Computed values

Compound	Case	Method	Remark	Position of the slab's highest filled level on the vacuum scale following the reaction and release of any volatile product [eV]	Post-reaction slab LUMO (vs. vacuum, any volatile product removed) [eV]	Change in slab dipole per cell along the outward normal from before to after the step, once any volatile product has left [e Å]
amorphous SiO2 with 4.1 OH per nm²	reaction (O)2SiH(NMe2)* + H2O → (O)2SiH(OH)* + HNMe2 (co-reactant's ligand exchange; following O-H* + SiH(NMe2)3 → O-SiH(NMe2)2* + HNMe2 and then O-H* + O-SiH(NMe2)2* → (O)2SiH(NMe2)* + HNMe2; the grafted Si is bonded to two O of the surface), 1.45 nm² cell	r2SCAN+rVV10	one patch of a glass that a learned potential made	-8.51	-2.05	-0.41